DFT results

formula	space group	lab value	method	E_f [eV atom⁻¹]
AlB2-type NbB2	P6/mmm	formation enthalpy = -60 kcal/mol (298 K)	PBEsol	-0.79